Simulation summary

crystal & space group & case & method & result \\
\hline
VO & P4/nmm, No. 129 & (100) face, t$_{film}$ = 4.2 Å & PBEsol+DMFT & maximum PM-phase persistent d-shell moment 0.480 μB; largest instantaneous d-shell moment m$_{inst}$ 1.756 μB; quasiparticle mass enhancement 1/Z 1.542 \\
ZnTaTiC & - & film with its surfaces parallel to the (11$\bar{2}$0) planes, ≈9-Å-thick layer with the outermost Ti substituted by Zr, indices in the ordered crystal's lattice basis & GGA-PBEsol & density of electronic states g(E) within roughly 0.2 eV on either side of the Fermi level 0.581 states/eV per atom \\